DFT results

With r2SCAN+U, we obtain for the (100) surface of Ge2MoO6 [C2/c] (ending in half a plane of O over Ge, half a plane of O and O, from the bulk band edges) an electron affinity of 5.41 eV.

Calculations on the (010) surface plane of Ho₂Zn(SO₄)₂(TeO₃)₂ [P1̄] (O-terminated, with O and OTe beneath, from the bulk band edges) with r2SCAN (remark: 4f levels left out) yield an electron affinity of 2.93 eV.

With HSE06, we obtain for the (101̄1) surface plane of Nb₂Ru₃Ge₂ [R3m] (Nb-terminated, with Ru, Ge, Ru, Nb and Ru beneath, from the bulk band edges) an electron affinity of 2.87 eV.

With HSE06, we obtain for the (101) surface plane of chalcopyrite CuGaSe₂ (Cu-terminated, with Se and Cu beneath, from the bulk band edges) an electron affinity of 4.19 eV. Measurements on CuGaSe2 (I-42d) find an electron affinity of 4 eV.